{"compound": "AgTiF6", "space_group": "P-1, No. 2", "method": "PBE", "theoretical minimum direct band gap [eV]": 0.72}